Within r2SCAN+rVV10, a surface Si atom (bonded to 3 Si, and to Cl of the adsorbate; 1.5 Å below the adsorbate-free surface's top heavy atom) beside reacted SiHCl3 (split into Cl2FHSi (with F from the slab, with no bond to the surface) and Cl (on Si)) on Si(100)-(2×1), with one F on each dimer atom (coverage 0.85 per nm²) (remark: other products may be lower) is found to have a shortest bond length Si-Si of 2.35 Å, a longest bond length Si-Si of 2.41 Å and a bond length Si-Cl (to the adsorbate) of 2.05 Å.